Task: estimate the DFT (PBEsol) result for MoCuCo2 [P4/mmm, #123] (at the lattice parameters of TaCuCo2).
Answer: density of states within about 0.2 eV of the Fermi level 1.181 states/eV per atom, mean Fermi velocity 2.452 10⁵ m/s and largest spin moment on one atom 0.000 μB

Q: What does RPBE give for ZrVC2 [C2/m, #12] (under uniaxial strain of -0.8% in the [100] direction)?
A: The density of states within about 0.2 eV of the Fermi level is 0.451 states/eV per atom.

Q: What does DFT (r2SCAN) give for WTiSi2 [Pmm2, #25] (biaxial ε∥ = +1%, (001) plane)?
A: The density of states within about 0.2 eV of the Fermi level is 0.367 states/eV per atom, the mean Fermi velocity is 6.537 10⁵ m/s, the energy relative to the unstrained cell is 2.804 meV/atom and the mean in-plane stress, positive in tension is 3.072 GPa.

Q: What does revPBE give for rock-salt CdTe [Fm-3m, #225] (biaxial ε∥ = -1.5%, (001) plane)?
A: The density of states within about 0.2 eV of the Fermi level is 0.410 states/eV per atom and the mean Fermi velocity is 5.471 10⁵ m/s.

Task: estimate the LDA (VWN) result for AuSbS2 [P4mm, #99] (remark: doubtful).
Answer: density of states within about 0.2 eV of the Fermi level 0.257 states/eV per atom

Task: estimate the DFT (PBE) result for simple cubic Se (pressure: 4 GPa).
Answer: density of states within about 0.2 eV of the Fermi level 0.451 states/eV per atom and mean Fermi velocity 16.84 10⁵ m/s

Q: What does DFT (PBE) give for Ba2FeNbO6 [P4/mmm, #123] (biaxial ε∥ = -1.5%, (001) plane)?
A: The density of states within about 0.2 eV of the Fermi level is 0.232 states/eV per atom, the spin polarisation near the Fermi level is -51.68 %, the largest spin moment on one atom is 3.415 μB, the energy relative to the unstrained cell is 5.269 meV/atom and the mean in-plane stress, positive in tension is -3.944 GPa.

Q: What does DFT (PBEsol) give for ZrTaTi2Si4 [Pmmm, #47]?
A: The density of states within about 0.2 eV of the Fermi level is 0.541 states/eV per atom.

Task: estimate the DFT (PBE) result for Nb3Co3Ge2Si [P-6].
Answer: density of states within about 0.2 eV of the Fermi level 0.860 states/eV per atom, spin polarisation near the Fermi level -18.60 % and largest spin moment on one atom 0.200 μB

Q: What does DFT (PBEsol) give for SrCu2N2 [P2/m, #10] ((010) plane strained biaxially by +1.5%, remaining dimensions unchanged)?
A: The density of states within about 0.2 eV of the Fermi level is 0.691 states/eV per atom, the energy relative to the unstrained cell is 3.744 meV/atom and the mean in-plane stress, positive in tension is 3.001 GPa.

Task: estimate the DFT (PBE) result for ZrTiV2Si4 [Pmmm, #47].
Answer: density of states within about 0.2 eV of the Fermi level 0.561 states/eV per atom

Q: What does DFT (LDA) give for NaMoO2 [R-3m]?
A: The density of states within about 0.2 eV of the Fermi level is 0.259 states/eV per atom and the mean Fermi velocity is 6.674 10⁵ m/s.

Q: What does WC give for Au2Ag3Pd3In2 [Pm, #6] (Pm configuration, 29% heteroatomic pairs)?
A: The density of states within about 0.2 eV of the Fermi level is 0.345 states/eV per atom.

Task: estimate the DFT (PBEsol) result for zinc-blende FeN [F-43m] (+2.4% biaxial strain in the (001) plane).
Answer: density of states within about 0.2 eV of the Fermi level 0.682 states/eV per atom, mean Fermi velocity 3.480 10⁵ m/s, energy relative to the unstrained cell 8.134 meV/atom and mean in-plane stress, positive in tension 6.279 GPa

Q: What does DFT (PBEsol) give for ZrNbRe2 [C2/m, #12]?
A: The density of states within about 0.2 eV of the Fermi level is 0.555 states/eV per atom and the mean Fermi velocity is 6.133 10⁵ m/s.

Task: estimate the DFT (PBE) result for α-NiS [P63/mmc] (+1.2% biaxial strain in the (0001) plane).
Answer: density of states within about 0.2 eV of the Fermi level 0.690 states/eV per atom, mean Fermi velocity 3.307 10⁵ m/s, energy relative to the unstrained cell 2.663 meV/atom and mean in-plane stress, positive in tension 2.630 GPa